Computed values

| Crystal | Symmetry | Case | Functional | Remark | Result | experimental value |
|---|---|---|---|---|---|---|
| C1 I2 Y2 | P3̄m1 | - | HSE06+D3 | - | computed band gap E_g 1.15 eV | - |
| Nb1 O6 Sr2 V1 | C2/m | strontium-site lanthanum, 1 of 6 replaced | HSE06 | doubtful: it includes the strain energy of another functional's geometry | substitution energy -0.76 eV | - |
| Br1 Cs1 F1 I1 | I4/mmm | - | LDA | - | formation enthalpy -1.70 eV atom⁻¹ | - |
| In4SeS3 | P1 | - | vdW-DF3-opt2 | doubtful: it includes the strain energy of another functional's geometry | E_mix (ref. InSe and InS, both C2/m) 4.437 meV/atom | - |
| Ga2 La1 | P6/mmm | - | SevenNet-0 (machine-learned potential) | - | bulk elastic modulus 66 GPa | - |
| Li₂O (lithium oxide) | Pnma | (010) face, slab thickness = 4.6 Å | r2SCAN | - | valence band maximum below the vacuum level 3.97 eV | - |
| Ba2CuO2F | R-3m | neutral Ba vacancy, 42-atom cell | HSE06 | doubtful: the run may have ended in a false, metastable or unconverged electronic or spin state | computed largest E_g near the Fermi energy 2.110 eV; maximum site-projected spin moment 0.348 Bohr magnetons | - |
| Co1 Fe1 | P4mm | neutral cobalt-on-iron antisite defect (site 2 of 4), 32-atom simulation cell, Co-rich chemical potentials | r2SCAN | - | E_f 0.20 eV | - |
| Al5 Fe1 | Pmma | - | MACE-MPA-0 (machine-learned potential) | - | bulk elastic modulus 87 GPa | - |
| Pt8 Ti1 | - | (100)-oriented film, ~8 Å thick, outermost Pt replaced by Rh | HSE06 | - | DOS within ~0.2 eV of E_F 0.781 states/eV per atom | - |
| bandylite (H₄CuBO₄Cl) | - | boron-site germanium, 1 of 4 replaced | r2SCAN | - | total magnetization of the cell 3 Bohr magnetons; maximum site-projected spin moment 0.592 Bohr magnetons | - |
| Ba2CdSb2 | Cmc21 | neutral Ba vacancy (7-fold site), 30-atom cell, from the pure elements | LDA | doubtful: it includes the strain energy of another functional's geometry | E_f 4.70 eV | - |
| Mg5 Ni3 O8 | R3̄m | neutral vacancy on the magnesium sublattice (site 3 of 3), 32 atoms per supercell | DD-PBE0 | doubtful | computed largest E_g near the Fermi energy 2.021 eV; computed highest occupied to lowest unoccupied eigenvalue gap 2.021 eV | - |
| Al2 Cu3 Pd4 | P3̄m1 | - | r2SCAN+SOC | doubtful: it includes the strain energy of another functional's geometry | formation enthalpy -0.54 eV atom⁻¹ | - |
| ZrSiO₄ (zirconium silicate) | I4₁/amd | - | BLYP | - | computed largest E_g near the Fermi energy 4.717 eV; computed highest occupied to lowest unoccupied eigenvalue gap 4.717 eV | band gap = 6.5 eV (body-centred tetragonal, approximate experimental value) |
| Ag1 As2 Ga3 Se2 | P4̄m2 | gallium-site lead (next to 2 As and 2 Se), 1 of 12 replaced | r2SCAN | - | unit-cell edge length a 4.040 angstrom; cell length c 12.00 angstrom; average bond length at the dopant site (4 nearest neighbors) 2.770 angstrom; relative change in volume per atom 2.630 % | - |
| Cu1 Te4 Ti2 | I4₁/amd | copper-site indium, 1 of 4 replaced | r2SCAN | - | unit-cell edge length a 8.141 angstrom; cell length c 11.48 angstrom; average bond length at the dopant site (4 nearest neighbors) 2.784 angstrom; relative change in volume per atom 3.690 % | - |
| As1 Pd2 Pt1 Sr1 | C2/m | strontium-site yttrium, 1 of 6 replaced | OFR2 | - | DOS within ~0.4 eV of E_F 0.457 states/eV per atom | - |
| Lu₂Si₂O₇ (lutetium pyrosilicate) | P2₁/c | (010) face, slab thickness = 10.6 Å | PBEsol+D3 | - | conduction band minimum below the vacuum level 2.53 eV | - |
| Ca3 Ni7 Si2 | R3̄m | - | r2SCAN-L | - | DOS within ~0.4 eV of E_F 0.560 states/eV per atom | - |
| Al1 Pt9 Sn2 | P4/mmm | neutral aluminum-on-tin antisite defect, supercell size: 24 atoms, reference: pure elements | HSE06 | doubtful: it includes the strain energy of another functional's geometry | E_f -0.94 eV | - |
| ordered W₀.₇₅Mo₀.₂₅(100) surface | I4/mmm | slab thickness = 8.9 Å | PBEsol | - | DOS within ~0.2 eV of E_F 0.749 states/eV per atom | - |
| WInO4 | P-3m1 | - | PBEsol | - | formation enthalpy -1.86 eV atom⁻¹ | - |
| Mo2 Pt2 Ta3 Ti1 | I4mm | - | PBEsol | - | formation enthalpy -0.44 eV atom⁻¹ | - |